{"formula": "C₂N₂Se", "sg": "Pbca, no. 61", "case": "lattice parameters set to C₂N₂S values", "xc": "r²SCAN+D3(BJ)", "mean nearest-neighbor separation [Å]": 1.294, "avg. NN distance at the Se site (2 neighbors) [Å]": 1.849}
{"formula": "PbTiP₂O₈", "sg": "C2/m, no. 12", "case": "lattice parameters set to CaTiP₂O₈ values", "xc": "DFT (r2SCAN)", "mean nearest-neighbor separation [Å]": 1.636, "avg. NN distance at the Pb site (6 neighbors) [Å]": 2.534}
{"formula": "Hf₂ZrTiSe₈", "sg": "P2, no. 3", "case": "+1.6% (100) biaxial strain, out-of-plane dimension fixed", "xc": "r²SCAN+D3(BJ)", "mean nearest-neighbor separation [Å]": 2.627, "shortest Ti–X distance (X in the first shell) [Å]": 2.594, "maximum first-shell bond length around titanium [Å]": 2.599}
{"formula": "La6SbBi5", "sg": "C2/m", "case": "+1.5% uniaxial strain along [100], other dimensions held", "xc": "DFT (r2SCAN)", "mean nearest-neighbor separation [Å]": 3.319, "shortest Sb–X distance (X in the first shell) [Å]": 3.304, "maximum first-shell bond length around antimony [Å]": 3.329}
{"formula": "Ag₂CuAu₃", "sg": "P3m1, no. 156", "xc": "DFT (r2SCAN)", "remark": "doubtful", "mean nearest-neighbor separation [Å]": 2.775}
{"formula": "Mo₃GaC₂", "sg": "P6₃/mmc, no. 194", "case": "lattice parameters set to Cr₃GaC₂ values", "xc": "DFT (r2SCAN)", "mean nearest-neighbor separation [Å]": 2.134, "first-shell ⟨d⟩ at the Mo site [Å]": 2.073}
{"formula": "Ta₅C₆", "sg": "Cmmm, no. 65", "case": "lattice parameters set to Ta₅B₆ values", "xc": "DFT (r2SCAN)", "mean nearest-neighbor separation [Å]": 1.967, "first-shell ⟨d⟩ at the C site [Å]": 2.099}
{"formula": "La₃Rh₂CdGa₂", "sg": "Amm2, no. 38", "case": "lattice parameters set to La₃Rh₂InGa₂ values", "xc": "DFT-PBEsol", "mean nearest-neighbor separation [Å]": 2.797, "avg. NN distance at the Cd site (10 neighbors) [Å]": 3.250}
{"formula": "SrBPO₅", "sg": "P3₂21, no. 154", "case": "lattice parameters set to BaBPO₅ values", "xc": "DFT (r2SCAN)", "mean nearest-neighbor separation [Å]": 1.642, "avg. NN distance at the Sr site (10 neighbors) [Å]": 2.833}
{"formula": "HfS₂", "case": "nanosheet", "xc": "DFT (r2SCAN)", "mean nearest-neighbor separation [Å]": 2.541, "thickness t measured between outermost atomic centres [Å]": 2.859, "cell length a [Å]": 3.638, "avg. NN distance at the Hf site (6 neighbors) [Å]": 2.541}
{"formula": "LiAcFeH₆", "sg": "P3m1, no. 156", "case": "uniaxially strained by -1.5% along [0001], zero transverse strain", "xc": "hybrid DFT (HSE06)", "mean nearest-neighbor separation [Å]": 1.744, "shortest Li–X distance (X in the first shell) [Å]": 1.972, "maximum first-shell bond length around lithium [Å]": 1.972}
{"formula": "NbS2", "case": "sheet, +1% uniaxial strain in its plane, at right angles to a shortest lattice vector", "xc": "DFT (r2SCAN)", "mean nearest-neighbor separation [Å]": 2.479, "thickness t measured between outermost atomic centres [Å]": 3.026, "shortest S–X distance (X in the first shell) [Å]": 2.479, "maximum first-shell bond length around sulfur [Å]": 2.484, "transverse in-plane strain ε_trans [%]": -0.273}